Calculated properties

Compound & Space group & System & Functional & Remark & Result \\
\hline
Ba2Pd6CuP & R-3m & (10-10) facet, 7.8 Å thin film & PBEsol & - & DOS within ~0.2 eV of E_F 0.500 states/eV per atom \\
Cd3S2Te & Fdd2 & (010) surface, 6.4 Å film & HISS+SOC & - & IP 6.48 eV \\
Fe5Pt4Pd & P2/m & (110) facet, 6.9 Å thin film & HSE06 & - & theoretical band gap 0.00 eV \\
Ni5In & Cmmm & - & r²SCAN & doubtful & G_Hill 77.61 GPa; Young's modulus (Voigt–Reuss–Hill average) 203.8 GPa; Poisson's ratio (Voigt–Reuss–Hill average) 0.313; longitudinal acoustic velocity (polycrystalline average) 5.491 km/s; transverse elastic wave velocity in the polycrystal 2.865 km/s; elastic Debye temperature θ_D 417.4 K \\
CsVN2 & Fd-3m & Zr_V, 1/8 substitution & r²SCAN & doubtful & cell spin magnetic moment 0.183 μ_B; max. atomic spin moment m_s 0.014 μ_B \\
ordered Mg0.8Zn0.2Y & P4/mmm & - & vdW-DF3-opt1 & doubtful: it includes the strain energy of another functional's geometry & E_form -0.14 eV atom⁻¹ \\
PbCdSn2TeSe3 & Pmmm & - & r²SCAN & - & DOS within ~0.4 eV of E_F 0.085 states/eV per atom; mixing enthalpy with respect to Pmmm PbCdSn2Se4 and Pmmm PbCdSn2Te4 12.49 meV per atom \\
HfPt2 & - & slab cut parallel to the (101) plane, ~13 Å thick ({301} of the parent tetragonal lattice), outermost Pt replaced by Cu & PBEsol & - & work function Φ 4.35 eV \\
ScIrCoB2 & I-4m2 & Ir_Co⁰, 25 atoms per supercell, pure elements as reference & HSE06 & doubtful: it includes the strain energy of another functional's geometry & formation energy -0.79 eV \\
Sc4ZrRh & C2/m & (110) surface, 6.3 Å film & vdW-DF-cx & - & DOS within ~0.2 eV of E_F 1.144 states/eV per atom \\
Zr4Ti4Cu3Ag & I4mm & - & PBEsol & - & transverse elastic wave velocity in the polycrystal 2.445 km/s; elastic Debye temperature θ_D 316.6 K \\
In5Bi & R32 & - & LDA & - & DOS within ~0.2 eV of E_F 0.470 states/eV per atom \\